DFT results

formula	space group	system	method	remark	result
osbornite (titanium nitride)	-	vacancy-mediated carbon diffusion on the nitrogen sublattice, path: the lowest for long-range travel	r2SCAN	a rival form or path lies close; not checked against measurements	migration volume ΔVm = ∂Em/∂P 4.0 Å^3; biaxial strain sensitivity of the activation energy for migration, (001) plane, tension positive, signed minimum over orientations -347 meV/%; dE_m/dε for in-plane biaxial strain, (001) plane (ε > 0 in tension, max. over orientations) 0 meV/%; minimum strain derivative of the migration barrier over orientations, uniaxial stress along [100] (tensile strain positive) -142 meV/%; largest (most positive) strain coefficient of the migration energy among orientations, under uniaxial tension along [100] 142 meV/%
free-standing (010) slab of polar orthorhombic (Pca21) HfO2 with 4 cation layers	-	polar axis c, with 2 H2O taken up on each face per 26 Å² cell	r²SCAN+rVV10	not checked against measurements	excess energy over the bulk monoclinic (P21/c) polymorph and free H2O molecules at 0 K -13.6 meV per cation; energy of the uncleaved crystal above the bulk monoclinic phase (space group P21/c) 44.8 meV per cation
2-atom Ag cluster on the bare MgO(100) surface	-	unreacted with the surface	rev-vdW-DF2	the same calculation in r2SCAN+rVV10 missed its lab check	energy of the heaped or upright form less the flat-lying form -0.18 eV
InGaZnO4	P2/m	Al on Zn's site next to interstitial O, Ga and Zn ordered in rows, charge +1, on the O site with 2 Ga at 1.89 to 1.90 Å and 2 Zn at 1.99 to 2.34 Å, atom: O with 1 O at 1.46 Å, 1 Ga at 1.87 Å and 1 Al at 1.91 Å, part of the defect	HSE06 ΔSCF on r²SCAN geometries	such values missed their lab check	O 1s BE shift referenced to the mean over O sites in the pristine host 3.05 eV
single Ir atom inserted into an organosilicate glass network (SiCOH) with a 2:3 ratio of methyl groups to Si atoms	-	charge 0, mean over cells	r2SCAN	not checked against measurements; the glass is a bond-switching model; a saddle is unconfirmed; a lower path may be missing	migration barrier over 10 Å from the lowest-energy site 2.42 eV
amorphous In-Ga oxide (In:Ga = 1:5)	-	Ga atom (bonded to 4 O at 1.82 to 1.88 Å), defect-free, quenched sample 2	HSE06 on r²SCAN geometries	such values missed their lab check; a learned potential made the glass	⁷¹Ga QCC (C_Q) -13.8 MHz
amorphous Si3N4 with 4.3 NH2 and 4.3 NH per nm²	-	tricarbonyl(2,3-dimethylbutadiene)ruthenium adsorbed on a full inhibitor layer of acetylacetone (enol) (bound by Hacac + NH2* → C5H7O2* + NH3; 3.4 per nm²), less one molecule per cell,, 1.16 nm² cell	r²SCAN+rVV10	not checked against measurements; one patch of a glass that a learned potential made; the slab has a lower form	E_ads of the molecule (negative = bound) -0.78 eV
Zr2Zn	I4/mmm	-	r²SCAN+rVV10//rev-vdW-DF2	not checked against measurements; has imaginary modes	Gibbs energy of formation, harmonic approximation, 200 °C -0.206 eV per atom; Gibbs energy of formation, harmonic approximation, 300 °C -0.206 eV per atom; Gibbs energy of formation, harmonic approximation, 400 °C -0.205 eV per atom
Ru(0001) surface with a monolayer of hydrogen adsorbed at fcc hollow sites	-	reacted AlMe2(OiPr) (split into C4H10AlO (on Ru) and CH4 (with H from the slab, with no bond to the surface)), coverage 0.99 per nm²	r²SCAN on r²SCAN+rVV10 geometries	other products may be lower	Φ (with adsorbate) 4.44 eV
nickel monoaluminide	Pm-3m	Ni vacancy at the antiphase boundary on (110), with a shift of 1/2[1-11], after sliding sideways from the ideal structure	PBEsol on r²SCAN geometries	not checked against measurements; the reference site may not be converged	segregation energy at the site closest to the fault plane (negative = bound) 0.386 eV; E_seg at the most stable site near the fault, negative for binding -0.038 eV
gas-phase RhF6···SiH2Cl2 adduct formed prior to ligand exchange to RhHF5 and SiHCl2F	-	quartet	ωB97M-V//ωB97X-D3(BJ)	not checked against measurements	H − H(separated reactants) at 298 K -21.5 kJ/mol
N2H4 adsorbed on a (111) iridium surface already carrying 3.1 acetylacetonate groups per square nanometer	-	1.61 nm² cell, acac: acetylacetonate	RPBE//rev-vdW-DF2	the same calculation in rev-vdW-DF2 missed its lab check on clean surfaces; the layer rearranges into a higher form than its reference, and a lower one may exist; the layer has a lower arrangement that the search missed; the search may have missed a lower arrangement of the layer; the clean surface's cell may differ in width	ΔE_ads relative to the clean surface (positive = weaker adsorption) 0.78 eV
monoclinic ZrO2(-111), hydroxylated (4.5 bridging OH per nm²)	-	reaction O-H* + HfCp(NMe2)3 → O-Hf(NMe2)3* + CpH (HfCp(NMe2)3 = (cyclopentadienyl)tris(dimethylamido)hafnium), 1.33 nm² cell	optB88-vdW//r²SCAN+rVV10	r2SCAN+rVV10 missed its lab check on barriers; other bonds change too	apparent activation energy relative to the separated reactants -0.72 eV
ZrO2:(Gd,F) in the polar Pca2₁ phase, 3.12% cation-site Gd and 1.56% anion-site F	-	stress-free, one quasi-random Zr31GdO63F cell, single domain, axis 1 the long one and 3 along the polarization as counted from fluorite	LDA	not checked against measurements	elastic tensor component C11 395 GPa; elastic tensor component C22 389 GPa; elastic tensor component C33 368 GPa; elastic tensor component C23 133 GPa; elastic tensor component C13 128 GPa; elastic tensor component C12 164 GPa
amorphous In-Zn oxide (In:Zn = 1:2)	-	In atom (bonded to 4 O; to 5 O without the defect; 2.61 Å from the defect) at an O vacancy holding one H (charge +1; as H on metal; the missing O was bonded to 3 In and 1 Zn; nearest metals Zn at 2.1 Å, In at 2.1 Å, In at 2.6 Å, In at 3.1 Å and In at 3.2 Å)	r2SCAN	such values missed their lab check, which had only other elements; a learned potential made the glass	quadrupole coupling constant C_Q of ¹¹⁵In 305 MHz; asymmetry parameter η of the electric field gradient tensor 0.61
the gas-phase dissociation LaI2(OH)⁻ → LaI2 + OH⁻	-	-	ωB97M-V//ωB97X-D3(BJ)	not checked against measurements	0 K dissociation energy 5.16 eV
charge-compensated wurtzite Al0.75Sc0.25N with 4.17% of the cation sites and 4.17% of the N sites vacant	-	stress-free, one quasi-random Al34Sc12N46 cell	HSE06 on r²SCAN+rVV10 geometries	this method missed its lab check	calculated band gap (counting any defect levels) 2.74 eV
strontium-doped tetragonal HfO2 (space group P42/nmc) with Sr on 3.12% of its cation sites and compensating vacancies on 1.56% of its O sites	-	stress-free, one quasi-random Hf31SrO63 cell	r²SCAN+rVV10	not checked against measurements; the tetragonal cell is distorted, and is tetragonal only on average	shortest cell edge in the pseudocubic setting 5.082 Å; intermediate edge length of the pseudocubic cell 5.085 Å; long-axis lattice parameter of the pseudocubic cell 5.172 Å
bare W(110)	-	C atom (bonded to 2 H and C, and to 3 W of the surface) of intact adsorbed (2,4-dimethylpentadienyl)(ethylcyclopentadienyl)ruthenium, coverage 0.88 per nm²	r²SCAN on r²SCAN+rVV10 geometries	partly dissociated, with a bond stretched by over 18%	Bader charge on C in the ground state -0.52 e; Bader charge on C in the core-hole state, including the charge of the hole -1.24 e; adsorbate Bader electron gain in the core-hole state (overstates charge transfer) 0.78
reaction Al(Me-amd)Cl* → AlCl* + Me-amd* on Al-terminated RuAl(100)	-	Me-amd: N,N'-dimethylacetamidinate	r²SCAN+rVV10//rev-vdW-DF2	this method puts whole depositions too far uphill	reaction energy relative to isolated adsorbed species, without coadsorbate interactions 0.24 eV
AlN(0001) with NH2 (θ = 3/4) and NH3 (θ = 1/4) coadsorbed on separate top-layer Al atoms	-	surface Al atom (bonded to 3 N, and to F of the adsorbate; 1.9 Å below the adsorbate-free surface's top heavy atom) beside reacted HF (split into F (on Al) and H (on N)), coverage 1.00 per nm²	r²SCAN+rVV10	the slab has an unscreened polarization field; other products may be lower	minimum bond distance r_min(Al–N) 1.88 Å; distance from Al to its farthest bonded N neighbor 1.89 Å; Al–F bond length to the adsorbate 1.72 Å
fifth transition state in the aqueous cleavage of the Si-N bond of Si(NH2)3-NHSiH3 (a cluster model of silicon nitride) by HF with HCl	-	3 further explicit waters, etchant at 1 mol/L, its parts already together, associative path; at this point: H transfer	B3LYP-D4/C-PCM	-	silicon–nitrogen separation along the bond to the leaving group 1.978 Å; abs(ν_imag) 1019 cm-1
amorphous SiO2 surface bearing 4.1 OH groups per nm²	-	dicarbonyl(cyclopentadienyl)(ethyl)ruthenium adsorbed on a full inhibitor layer of (dimethylamino)trimethylsilane (bound by SiMe3(NMe2) + H* → SiC3H9* + C2H7N; 2.8 per nm²), 1.45 nm² cell, gas at 10 Pa	transition-state theory on r²SCAN+rVV10	not checked against measurements; one patch of a glass that a learned potential made; the slab has a lower form; with estimated vibrations	log10(equilibrium coverage) of the molecularly adsorbed species at 250 °C, as a fraction of sites and with reactions neglected -9.1
amorphous In-Ga-Zn-O (In:Ga:Zn = 1:2:1)	-	O atom (of a hydroxyl; neighbours Ga at 2.07 Å (which has 5 O), In at 2.23 Å (6 O), In at 2.25 Å (5 O); H at 0.978 Å; 0.98 Å from the defect) at interstitial H (charge +1; as a hydroxyl; nearest metals Ga at 2.5 Å, In at 2.7 Å, Zn at 2.7 Å, In at 2.9 Å and Ga at 2.9 Å)	r²SCAN with a full core hole	such values missed their lab check; a learned potential made the glass	O K-edge absorption onset shift relative to the same atom without the defect 2.01 eV; shift in the center of gravity of the O K-edge absorption relative to the same atom without the defect 0.87 eV